Computed values

Compound	Functional	Remark	Δ_rH(298 K) [kJ mol⁻¹]
the gas-phase reaction Hf(N(CH3)2)3Cp → Hf(N(CH3)2)2(CH3N)Cp + CH3	ωB97M(2)//PBE0-D3(BJ)	not checked against measurements	345.8